At the DFT (r2SCAN) level, BaPb₂BrF₅ in P4/nmm (absolute temperature 300 K) shows a wavenumber below which vibrational modes carry 50% of the heat current of 36 cm⁻¹ and a wavenumber below which vibrational modes carry 90% of the heat current of 155 cm⁻¹.

At the r2SCAN+rVV10 level, MnMoSe4 in P-6m2 (at 300 K) shows a wavenumber below which vibrational modes carry 50% of the heat current of 56 cm⁻¹ and a wavenumber below which vibrational modes carry 90% of the heat current of 114 cm⁻¹.